Task: estimate the r2SCAN+rVV10 result for a sheet of HSnPO3 (Cc) (2 layers).
Answer: E_vac − E_CBM 2.21 eV

Task: estimate the r²SCAN result for Nb2Cd3P4 (P-43m).
Answer: lattice parameter along the a axis 5.839 Å, D_calc 5.397 g/cm³, average distance from each atom to its closest neighbor 2.510 Å and avg. distance from P to its 5 NNs 2.540 Å

Task: estimate the HSE06@PBE result for a two-dimensional crystal of MoSSe (P63mc) (3-layer-thick film) (remark: doubtful).
Answer: ionization potential 6.01 eV

Task: estimate the PBEsol+D3 result for the (0001) surface of alpha-quartz SiO2 (P3221) (9.1 Å film) (remark: doubtful: it includes the strain energy of another functional's geometry).
Answer: surface energy per unit area 2.43 J m-2
Experimentally, SiO2 (quartz, P3121) has a mean surface energy of 0.78 J/m² (powder).